First-principles data

PBE predicts that LaLu(BO<sub>3</sub>)<sub>2</sub> in P2<sub>1</sub>/m has a ρ<sub>calc</sub> of 5.96 g/cm3, an E<sub>hull</sub> (compound itself excluded from the hull) of 51 meV atom⁻¹ and an atomization energy per atom of 6.98 eV/atom.
r2SCAN+rVV10 gives GeWO3 in C2/m a ρ<sub>calc</sub> of 7.50 g/cm3, an atomization energy per atom of 5.93 eV/atom and a DOS(E<sub>F</sub>) of 0.083 per eV per atom.
r2SCAN gives KFeF<sub>4</sub> in Cmc2<sub>1</sub> an enthalpy of formation of -2.82 eV/atom.
r2SCAN gives Li<sub>2</sub>HfAs<sub>2</sub> in P-3m1 a shear modulus G of 49.1 GPa and an E of 117 GPa.